DFT results

crystal, system, method, remark, result
"hexafluoroacetylacetone (enol) adsorbed on Ru(0001), with a quarter layer of O in hcp hollows (2×2)", "coverage 0.99 per nm², intact", r²SCAN+rVV10, -, "total Bader charge summed over the adsorbate atoms, net of nuclear charge -0.68 e; Φ(with adsorbate) − Φ(without adsorbate) 0.11 eV"
MoN on the (110) surface of molybdenum, -, rev-vdW-DF2, -, q_Bader(ads) -0.95 e; change in work function due to adsorption of one adsorbate per 1.12 nm² -0.38 eV; highest unscaled harmonic adsorbate frequency ω_max 503 1/cm
Al(CH3)3 adsorbed on Rh(111) precovered with 6.0 Cl per nm², 1.01 nm² cell, rev-vdW-DF2, "the layer rearranges into a higher form than its reference, and a lower one may exist", q_Bader(ads) 0.85 e; change in surface work function after adsorption -0.18 eV; highest unscaled harmonic adsorbate frequency ω_max 3053 1/cm
CH3C(CH3)NCH(ads) on CoSi2(111) with Si termination, -, rev-vdW-DF2, -, q_Bader(ads) -1.01 e; change in work function due to adsorption of one adsorbate per 1.12 nm² -1.31 eV; highest unscaled harmonic adsorbate frequency ω_max 3043 1/cm
AlH2 on the (110) surface of tungsten, -, rev-vdW-DF2, "some starts fell apart, so it may be short-lived", q_Bader(ads) 0.22 e; change in work function due to adsorption of one adsorbate per 1.14 nm² 0.09 eV; highest unscaled harmonic adsorbate frequency ω_max 1875 1/cm
"tris(N,N'-diisopropylformamidinato)yttrium adsorbed on bare Cu(111)", "molecular adsorption, coverage 0.67 nm⁻²", r²SCAN+rVV10, -, "total Bader charge summed over the adsorbate atoms, net of nuclear charge -0.03 e; Φ(with adsorbate) − Φ(without adsorbate) -0.80 eV"
"tricarbonyl(1,3-cyclohexadiene)ruthenium adsorbed on β-Si3N4(0001) with 6.0 NH2 and 6.0 NH per nm²", "molecular adsorption, coverage 0.67 nm⁻²", r²SCAN+rVV10, -, "total Bader charge summed over the adsorbate atoms, net of nuclear charge -0.03 e; adsorption-induced vacuum level shift 0.53 eV"
O(ads) on CoSi(100) with mixed Co–Si termination and 13.7 Si(ads) per nm² already present, periodic surface cell of 1.17 square nanometres, rev-vdW-DF2, -, q_Bader(ads) -1.63 e; change in surface work function after adsorption 0.09 eV; highest unscaled harmonic adsorbate frequency ω_max 669 1/cm
Mo(CH3C(CH2)(CH3)N) adsorbed on Mo/Si-terminated tetragonal MoSi2(110), -, rev-vdW-DF2, -, q_Bader(ads) -1.66 e; change in work function due to adsorption of one adsorbate per 1.25 nm² -0.51 eV; highest unscaled harmonic adsorbate frequency ω_max 3007 1/cm
OSiO on Ni/Si-terminated NiSi(111), -, rev-vdW-DF2, -, q_Bader(ads) -1.64 e; change in work function due to adsorption of one adsorbate per 1.16 nm² 0.16 eV; highest unscaled harmonic adsorbate frequency ω_max 709 1/cm
"1,3-dimethylimidazol-2-ylidene adsorbed on amorphous SiO2 with 2.1 OSiMe3 and 2.1 OH per nm²", "molecular adsorption, coverage 0.69 nm⁻²", r²SCAN+rVV10, "distant slab atoms move, so it may depend on the cell's size; one small patch, and a learned potential made the glass; the surface is metastable, as it has a lower form; at best metastable, as a reacted form is lower in r2SCAN+rVV10; a bond of the surface opens", "total Bader charge summed over the adsorbate atoms, net of nuclear charge 0.12 e; adsorption-induced vacuum level shift -0.92 eV"
CCCHCCF/θ-CuAl2(001) (Al-terminated), -, rev-vdW-DF2, -, q_Bader(ads) -3.10 e; change in work function due to adsorption of one adsorbate per 1.46 nm² 0.25 eV; highest unscaled harmonic adsorbate frequency ω_max 3061 1/cm
CF4 adsorbed on bare α-Al2O3(0001), "coverage 0.73 per nm², intact", r²SCAN+rVV10, -, "total Bader charge summed over the adsorbate atoms, net of nuclear charge -0.02 e; adsorption-induced vacuum level shift -0.35 eV"
phenol adsorbed on bare Ir(111), "molecular adsorption, coverage 0.98 nm⁻²", r²SCAN+rVV10, -, "total Bader charge summed over the adsorbate atoms, net of nuclear charge -0.10 e; Φ(with adsorbate) − Φ(without adsorbate) -1.17 eV"
atomic Al adsorbed on Al/Ni-terminated NiAl(110) precovered with 6.4 O per nm², 0.94 nm² cell, rev-vdW-DF2, the search may have missed a lower arrangement of the layer, q_Bader(ads) 1.21 e; change in surface work function after adsorption -0.53 eV; highest unscaled harmonic adsorbate frequency ω_max 332 1/cm
HCl on the clean Ti-terminated TiN(111) surface, "molecular adsorption, coverage 1.08 nm⁻²", r²SCAN+rVV10, "the slab's magnetism is unchecked; the slab's magnetism is probably much exaggerated; at best metastable, as a reacted form is lower in r2SCAN+rVV10", "total Bader charge summed over the adsorbate atoms, net of nuclear charge -0.09 e; Φ(with adsorbate) − Φ(without adsorbate) -0.46 eV; magnitude of the net Hirshfeld spin moment on the adsorbate 0.14 μ_B"
COS/Si(100)-(2×1)-H (one H bonded to each dimer atom), "molecular adsorption, coverage 0.85 nm⁻²", r²SCAN+rVV10, "at best metastable, as a reacted form is lower in r2SCAN+rVV10", "total Bader charge summed over the adsorbate atoms, net of nuclear charge -0.03 e; adsorption-induced vacuum level shift -0.20 eV"
Hf(NMe2)4 adsorbed on amorphous HfO2 with 6.7 F per nm², "molecular adsorption, coverage 0.84 nm⁻²", r²SCAN+rVV10, "one small patch, and a learned potential made the glass; the surface is metastable, as it has a lower form", "total Bader charge summed over the adsorbate atoms, net of nuclear charge 0.20 e; adsorption-induced vacuum level shift -1.32 eV"
WF6 on hydroxylated β-Ga2O3(010) with 5.8 μ1-OH and 5.8 bridging OH per nm², "molecular adsorption, coverage 0.73 nm⁻²", r²SCAN+rVV10, "at best metastable, as a reacted form is lower in r2SCAN+rVV10; a bond of the surface opens", "total Bader charge summed over the adsorbate atoms, net of nuclear charge -0.54 e; adsorption-induced vacuum level shift 0.33 eV"
"NH3 adsorbed on GaN(0001), with H on three in four of the top Ga atoms", "molecular adsorption, coverage 0.95 nm⁻²", r²SCAN+rVV10, the slab has an unscreened polarization field, "total Bader charge summed over the adsorbate atoms, net of nuclear charge 0.13 e; adsorption-induced vacuum level shift -0.82 eV"
"InMe3 adsorbed on fluorinated monoclinic ZrO2(-111), with 18.0 F per nm²", "molecular adsorption, coverage 0.75 nm⁻²", r²SCAN+rVV10, "partly dissociated, with a bond stretched by over 18%; the surface is metastable, as it has a lower form; at best metastable, as a reacted form is lower in r2SCAN+rVV10; a bond of the surface opens", "total Bader charge summed over the adsorbate atoms, net of nuclear charge 0.33 e; adsorption-induced vacuum level shift -1.29 eV"
O2 on a free-standing WS2 monolayer, "molecular adsorption, coverage 0.72 nm⁻²", r²SCAN+rVV10, -, "total Bader charge summed over the adsorbate atoms, net of nuclear charge -0.01 e; adsorption-induced vacuum level shift -0.02 eV; magnitude of the net Hirshfeld spin moment on the adsorbate 1.99 μ_B"
COOH adsorbed on Ni(111), -, rev-vdW-DF2, -, q_Bader(ads) -0.32 e; change in work function due to adsorption of one adsorbate per 0.85 nm² 0.08 eV; highest unscaled harmonic adsorbate frequency ω_max 3544 1/cm
"ZnEt2 adsorbed on hydroxylated anatase TiO2(001), with 4.7 terminal OH per nm²", "molecular adsorption, coverage 0.78 nm⁻²", r²SCAN+rVV10, the real surface's reconstruction is left out, "total Bader charge summed over the adsorbate atoms, net of nuclear charge 0.02 e; adsorption-induced vacuum level shift 0.27 eV"